Calculated properties

formula & theory & work of separation [J/m²] & shortest distance across [Å] & interface dipole [eV] \\
\hline
CuAlS$_2$ (101) (I$\bar{4}$2d) on a BAs (110) (F$\bar{4}$3m) substrate & r2SCAN+rVV10 & 0.748 & 1.88 & 0.0897 \\
SrWO$_4$ (101) (I4$_1$/a) on an Al$_2$O$_3$ (01$\bar{1}$2) (R$\bar{3}$c) substrate & r2SCAN+rVV10 & 0.939 & 1.88 & -1.99 \\